Simulation summary

RPBE//rev-vdW-DF2 gives the surface reaction SiH<sub>3</sub>Cl(ads) → SiH<sub>2</sub>Cl(ads) + H(ads) on Ni/Si-terminated NiSi(111) initially covered with 6.9 Cl adatoms per nm² (1.16 nm² of surface per periodic cell) (remark: the layer rearranges into a higher form than its reference, and a lower one may exist) a reverse activation energy relative to the separately adsorbed products of 0.68 eV.
r2SCAN+rVV10 gives polar orthorhombic (Pca21) HfO<sub>2</sub> with La on 6.25% of the cation sites and H on 3.12% of the anion sites (σ = 0, Hf<sub>30</sub>La<sub>2</sub>O<sub>62</sub>H<sub>2</sub> SQS (one configuration), homogeneous P reversal through P4_2/nmc) (remark: not checked against measurements; the tetragonal structure is distorted) a switching barrier E<sub>b</sub> of 86.4 meV per formula unit, an energy of the switched state referenced to the as-built state, dopants staying on the same sites of 41.1 meV per formula unit and a c-axis spontaneous polarization, half the polarization change on switching of 48.6 μC/cm².
r²SCAN predicts that ZnO, layered hexagonal, buckling suppressed by constraint, Ca dopant on 8.33% of cation sites (in-plane lattice fixed to that of wurtzite (0001) at +2% biaxial strain, one Zn<sub>44</sub>Ca<sub>4</sub>O<sub>48</sub> special quasirandom structure) (remark: not checked against measurements) has an energy relative to the wurtzite film of 133.3 meV per formula unit.
r2SCAN+rVV10 gives an m-Hf<sub>0.5</sub>Zr<sub>0.5</sub>O<sub>2</sub> (-111) slab in vacuum (P21/c, 6 cation layers) (layer-ordered Hf/Zr, no adsorbates, 1 Zn on Hf sites with 1 O vacancy per 44 Å² cell, dopants in the middle layers) (remark: not checked against measurements; the k-mesh can miss a band edge) an IP (surface with the higher vacuum level) of 6.88 eV, an IP (surface with the lower vacuum level) of 6.38 eV, an electron affinity χ on the side with the higher vacuum level of 3.13 eV, a depth of the conduction band minimum below the lower of the two surface vacuum levels of 2.64 eV and a calculated E<sub>g</sub> (counting any surface states) of 3.74 eV.
r2SCAN ΔSCF on HSE06 geometries predicts that a Zr atom (bonded to 5 O at 1.94 to 2.24 Å and 1 Si at 2.88 Å; 2.0 Å from the defect's centre; 1.3 Å into the amorphous ZrO2 from the interface) at an O vacancy (charge 0; 0.3 Å into the amorphous ZrO2 from the interface) in a stack of a-ZrO<sub>2</sub>-coated a-SiO<sub>2</sub> (remark: atoms' shifts narrowly missed their lab check; one small model of the interface) has a Zr 3d core-level shift with respect to the mean binding energy in the interior of a-ZrO<sub>2</sub> without the defect of -0.48 eV.
B3LYP-D4/C-PCM gives the aqueous cleavage of the Ga-N bond of Ga(OH)F(H2O)-NHGa(OH)2(H2O) (a cluster model of GaN) by H2O2 (keeping its O-O bond) (3 further explicit waters, etchant at 1 mol/L, a path on which the metal first binds the new group) (remark: this method missed its lab check; the metal has fewer neighbors than in many solids, so may react far more easily than its film; the metal may hold too few waters; ωB97M-V's barriers on metals are below measured ones; forms with a further bridge, which can be much lower, were left out) a free energy difference at 25 °C between the two points that fix the ωB97M-V barrier (upper minus lower) of 74.7 kJ mol⁻¹.
harmonic transition-state theory on RPBE//rev-vdW-DF2 gives the reaction CH3CH(CH3)OH* → CH3CH(CH2)OH* + H* on Ru(0001) precovered with 2.9 CH2CHCH2 per nm² (1.02 nm² cell) (remark: any barrier to entering the layer is left out; may be too fast, as any rise to the separated fragments isn't counted) a log10 of the reactive sticking probability at 300 °C, assuming no blocking by the layer of -19.0.
HSE06 predicts that Si on N's site next to Ti on Si's site in beta-Si3N4 [P63/m] (charge +2, spin 3/2, on the N site with 3 Si at a mean 1.74 Å, about Cs symmetry, nucleus: Si with 4 N at 1.71 to 1.78 Å, 3.09 Å from the atom with the most spin, mean of 2 alike) (remark: the ground state is unsure; the isotropic part lacks core polarization) has a ²⁹Si isotropic hf coupling (A<sub>xx</sub> + A<sub>yy</sub> + A<sub>zz</sub>)/3 of -5.61 MHz and an anisotropic part b of the silicon-29 hyperfine interaction (where A∥ = a + 2b) of -0.39 MHz.
r²SCAN predicts that hydrogen-doped Ga<sub>2</sub>O<sub>3</sub> in the α (R-3c) phase (H on 2.08% of O sites, 1.3×10²¹ H atoms per cm³) (neutral dopants on a regular lattice, r2SCAN cell of the dopant-free crystal, SOC off) (remark: the same calculation in HSE06 missed its lab check; the mass is rough, as the band is strongly mixed) has an optical (conductivity) effective mass of electrons of 0.658 mₑ and an unscreened plasma energy ħω_p of 1.65 eV.
HISS predicts that Pd on Ti's site in rutile TiO2 [P42/mnm] (net spin 0 μB at charge 0 and 1 μB at charge -1) (remark: depends on the cell's size; the host also self-traps holes; such values missed their lab check) has a PL band width W(0 K) for hole capture by the -1 state of 0.66 eV.
TASK predicts that interstitial H near the interface of nitrided SiO2 on 4H-SiC(11-20) (4.9 Å into the amorphous SiO2 from interface 2, bonded to 1 O at charge +1, bonded to 1 Si at charge -1) (remark: one site in one model; a metastable level in HSE06; the same calculation in HSE06 missed its lab check) has a (+1/0) charge transition level above the VBM of 4H-SiC of 2.15 eV.
harmonic transition-state theory on rev-vdW-DF2 predicts that the reaction H2* → 2 H* on Si-terminated TaSi2(10-12) precovered with 15.7 H per nm² (1.53 nm² cell) (remark: this method missed its lab check on clean surfaces' barriers; the layer has a lower arrangement that the search missed; the surface itself rearranges; counts from the reactant's rearranged layer; the search may have missed a lower arrangement of the layer; DFT didn't follow the whole path) has a log10 of the reactive sticking probability at 300 °C, assuming no blocking by the layer of -10.8.
r2SCAN+rVV10//rev-vdW-DF2 gives AlH(CH<sub>3</sub>)<sub>2</sub>(ads) → AlH(CH<sub>3</sub>)(ads) + CH<sub>3</sub>(ads) on Al<sub>3</sub>Ta(110) (Al termination, I precoverage 5.7 nm⁻²) (1.4 nm² of surface per periodic cell) (remark: the same calculation in rev-vdW-DF2 missed its lab check on clean surfaces' barriers; the layer rearranges into a higher form than its reference, and a lower one may exist; only an estimate, as no saddle converged; it binds differently on the clean surface; further bonds break past the saddle; the top lies below the separated reactants or products) a ΔΔE_TS (covered − clean, each vs. gas phase) of 0.07 eV.
r2SCAN+rVV10//rev-vdW-DF2 predicts that the reaction 1/2 [Cu(Me-amd)]2(g) + 3/2 N2O(g) → Cu(s) + CH3NC(CH3)NCO(g) + H2(g) + 3/2 N2(g) + 1/2 H2O(g) (Me-amd: N,N'-dimethylacetamidinate) (remark: this method missed its lab check, putting depositions too far uphill) has an electronic energy of reaction of -2.92 eV, a reaction free energy at 200 °C with each gas at 1 bar of -4.69 eV, a reaction free energy at 300 °C with each gas at 1 bar of -5.00 eV and a reaction free energy at 400 °C with each gas at 1 bar of -5.31 eV.
TASK on r2SCAN geometries gives Bi-substituted In<sub>2</sub>O<sub>3</sub> (Ia-3, 1.56% of In atoms replaced, dopant density 4.8×10²⁰ cm⁻³) (periodic neutral impurity centers of point group -3, first coordination shell of 6 O, pristine r2SCAN lattice vectors, non-SOC calculation) (remark: not checked against measurements; another form is close in energy, and other methods may prefer it) a conduction electron group velocity as a fraction of the undoped band's at the filling level for one electron per dopant atom, corrected for folding by the dopant superlattice of 0.96, a Bloch spectral weight of the unfolded CB where E<sub>F</sub> would lie if each dopant donated one electron of 92 %, a fraction of conduction-band weight on bismuth at the level one electron per dopant would fill to of 0.9 % and a site-projected conduction-band weight (replaced atom, before doping, at the level reached with one electron per dopant) of 0.9 %.
r²SCAN predicts that substitutional Al at the Ni site of the Si-terminated NiSi<sub>2</sub>(111)/Ti-terminated TiN(111) coincident-site heterointerface (one impurity atom per 0.88 nm², near-coincidence match of 7:12 surface cells, in-plane rotation 10.9°, misfit accommodated by straining TiN -2.8% and -2.8%) (remark: this method missed its lab check; an idealized interface, with no sites tried inside the TiN; the conductor would break within itself first) has a Rice-Wang ΔW<sub>sep</sub> per solute, solute retained on the cleaved TiN surface (< 0 embrittling) of 0.56 eV and a W<sub>sep</sub>(segregated) − W<sub>sep</sub>(clean) per unit area, solute on the TiN fracture surface of 0.10 J/m^2.
rev-vdW-DF2 predicts that monolayer GaSe-type AlSe on a polar monolayer of CuInP2Se6 (√3×√3 on 1×1 cells, rotated by 30°, the polar layer strained to fit, the polar layer's dipole away from GaSe-type AlSe, which lies on its side without the Cu) (remark: not checked against measurements; sensitive to the choice of valence shells) has an interlayer E<sub>bind</sub> of 16.71 meV Å⁻² and a perpendicular distance between facing atomic planes of neighbouring layers of 3.240 Å.
DD-RSH-CAM predicts that Si-site Nb in hafnium silicate (HfSiO<sub>4</sub>) [I4<sub>1</sub>/amd] (remark: this method missed its lab check on levels) has a PL band width W(300 K) for hole capture by the 0 state of 0.83 eV.
r2SCAN+rVV10 predicts that the etch step (*Cl)2(*O)2(*OH)3YCl → the surface without it + YCl3(g) (YCl3 leaving; once the site has reacted with 3 HCl) on clean bixbyite Y<sub>2</sub>O<sub>3</sub>(111) surface (computational cell spanning 1.94 nm² in the surface plane) has a Δμ<sub>⊥</sub> per cell (outward positive, post-step minus pre-step surface, any gas product gone) of 1.10 e Å.
HSE06 gives interstitial Ga in zinc-blende GaP [F-43m] (net spin 0 μB at charge +3 and 1 μB at charge +2) a triple donor level (+2/+3) above E<sub>v</sub> of 0.27 eV and a triple donor level (+2/+3) below E<sub>c</sub> of 1.99 eV.
r2SCAN+rVV10 gives non-polar orthorhombic (Pbcn) HfO2 with Al on 12.5% of the cation sites and Mo on 6.25% of the cation sites (stress-free, one quasi-random Hf26Al4Mo2O64 cell) (remark: not checked against measurements) a pseudocubic short-axis length of 4.838 Å, a length of the middle pseudocubic axis of 5.124 Å and a pseudocubic long-axis length of 5.651 Å.
HSE06 on r2SCAN geometries gives Hf-doped Zn<sub>2</sub>SnO<sub>4</sub> (P<sub>4122</sub>), 12.5% Hf_Sn, 1.5×10²¹ cm⁻³ (neutral dopants on a regular lattice, r2SCAN cell of the dopant-free crystal, SOC off) (remark: not checked against measurements) a conduction electron group velocity as a fraction of the undoped band's at the filling level for one electron per dopant atom, corrected for folding by the dopant superlattice of 0.99, a Bloch spectral weight of the unfolded CB where E<sub>F</sub> would lie if each dopant donated one electron of 96 %, a fraction of conduction-band weight on hafnium at the level one electron per dopant would fill to of 0.7 % and a site-projected conduction-band weight (replaced atom, before doping, at the level reached with one electron per dopant) of 3.0 %.
ωB97M-V/SMD//B3LYP-D4 gives the aqueous oxidation of the Si-Si bond of SiF3-Si(SiH3)2GeH3 (a cluster model of SiGe) by H2O2 (3 further explicit waters, etchant at 1 mol/L, multistep oxidation) (remark: this method missed its lab check) a free energy of activation ΔG<sub>act</sub> (25 °C, max. rise from reactants or any prior minimum) of 58.6 kJ mol⁻¹, a log10 of the pseudo-first-order Eyring rate constant per bond in s⁻¹ at 25 °C and 1 mol/L etchant of 2.5 and a decimal logarithm of the second-order Eyring rate coefficient per bond in dm³ mol⁻¹ s⁻¹ at 25 °C and infinite dilution of 2.5.
ωB97M-V/SMD//B3LYP-D4 predicts that the second intermediate in the OH⁻-mediated aqueous cleavage of the Si-Si bond of the silicon model cluster Si(SiH<sub>3</sub>)<sub>2</sub>(OH)-SiH<sub>3</sub> (2 further explicit waters, etchant at 1 mol/L, associative path; at this point: with the bond broken and a new group on the center) has an IAO charge on the central Si atom of 1.04 e and an IAO atomic charge on the departing Si atom of -0.25 e.
r²SCAN predicts that an O atom (bonded to 2 Ga and 1 Zn at 1.85 to 2.07 Å) in amorphous In-Ga-Zn oxide (In:Ga:Zn = 1:2:1) (defect-free, quenched sample 6) (remark: such values missed their lab check; a learned potential made the glass) has a ¹⁷O quadrupolar coupling constant C_Q of 4.55 MHz and a η<sub>Q</sub> of 0.30.
ωB97M-V/SMD//B3LYP-D4 gives the aqueous cleavage of the Si-N bond of SiCl(OH)2-NHSiH3 (a cluster model of nitride with leftover Cl) by H2PO4⁻ (3 further explicit waters, etchant at 1 mol/L, associative path) (remark: this method missed its lab check; ωB97M-V's Si-N barriers are far below those from measured etch rates) a gas-phase electronic component of the free-energy barrier at 25 °C of 67.7 kJ mol⁻¹, a continuum solvation component of the Gibbs free energy barrier at 25 °C of -42.9 kJ mol⁻¹, a ZPE contribution to ΔG‡ at 25 °C of -2.0 kJ mol⁻¹, a ΔH<sub>therm</sub> contribution to ΔG‡(25 °C) of -5.8 kJ mol⁻¹ and a −TΔS‡ at 25 °C of 12.6 kJ mol⁻¹.
r²SCAN predicts that Ge-substituted InN (P63mc, In-site dopant fraction 1.39%, dopant density 4.5×10²⁰ cm⁻³) (neutral dopants on a regular lattice, r2SCAN cell of the dopant-free crystal, SOC off) (remark: not checked against measurements) has a rigid-band E<sub>F</sub> − E<sub>CBM</sub> of the pure host at equal electron concentration of 1.253 eV and a DOS at the Fermi level in the rigid-band approximation (undoped host, same electron density) of 1.1e+21 per eV per cm³.
LC-ωPBE-D3(BJ)/SMD//B3LYP-D4 gives hydrolytic cleavage of the aluminum–nitrogen bond of the AlN model compound Al(OH)F(H<sub>2</sub>O)-NHAl(OH)<sub>2</sub>(H<sub>2</sub>O) by H2O in an aqueous medium (+3 explicit H2O, pure H2O, hydrolysis) (remark: this method missed its lab check; the metal has fewer neighbors than in many solids, so may react far more easily than its film; the metal may hold too few waters; ωB97M-V's barriers on metals are below measured ones; forms with a further bridge, which can be much lower, were left out) a free energy of activation ΔG<sub>act</sub> (25 °C, max. rise from reactants or any prior minimum) of 55.7 kJ mol⁻¹ and a log10 of the reaction rate per bond in 1/s from the Eyring equation for pure water at 25 °C of 3.0.
ωB97M-V//r2SCAN+rVV10 predicts that the reaction P(SiH3)3(g) + Cl* → P(SiH3)2* + SiH3Cl(g) (exchange with a surface group; the two bonds swap partners) at a surface Sn atom next to Ge on chlorine-terminated Ge(001)-2×1 surface (cell cross-section 2.56 nm² parallel to the surface) (remark: not checked against measurements) has an adsorption energy before reaction, E(adsorbed) − E(separated) of -0.66 eV, an energy of the separated products relative to the separated reactants of -0.65 eV, a product-complex energy relative to the separated reactants (products adsorbed, not yet desorbed) of -0.91 eV and an energy cost of desorbing the gaseous product from the surface of 0.26 eV.
PBEsol gives random substitution of rhodium by palladium in rhodium (Rh) [Fm-3m] (N<sub>defects</sub>/N<sub>sites</sub> = 25.0/100) a r.m.s. atomic displacement √⟨u²⟩ relative to the lattice sites of 0.03 Å and an ε₁,max over all cells, relative to the perfect crystal at equal volume, ±2 points of 0.1 %.
a mean-field microkinetic model on optB88-vdW//rev-vdW-DF2 (worse than guessing on published processes) predicts that thermal ALD of ScSi on Sc/Si-terminated ScSi(010) (axes c < a < b) from Sc(MeCp)3, then SiHCl3, then H2 (doses: 10 Pa for 2 s then 100 Pa for 10 s then 100 Pa for 10 s, with 5 s purges) (remark: this model missed its lab check; the model has no silicide that is richer in Si; growth from the precursor alone may be false; the precursor already loosens a ligand as it lands; the model has no sink for the precursor's carbon, so any that stays limits growth; some by-products' volatility is assumed; saturation is unsure, as dense layers rebuild the surface; no growth of ScSi, with solid SiC favoured; that may be false, as this functional puts deposition too far uphill) has a net growth per cycle of scandium at a deposition temperature of 200 °C of 0.00 atoms/nm².
PBEsol predicts that bcc Mo Σ5 (210)[001] symmetrical tilt grain boundary with La impurity (areal solute density 1/0.89 nm⁻²) (remark: only its sign in r2SCAN was checked against measurements) has an effect of solute on work of separation, per solute atom, Rice-Wang (positive = cohesion-enhancing, negative = embrittling), ground-state solute site on either fracture surface of -3.23 eV.